At the PBEsol level, a (010) slab of orthorhombic GeSi4C in No. 44 (5.4 Å film) shows a mean nearest-neighbour (NN) spacing of 2.146 angstrom, a geometric slab thickness excluding atomic radii of 4.566 angstrom and a shortest nearest-neighbor distance of 1.883 angstrom.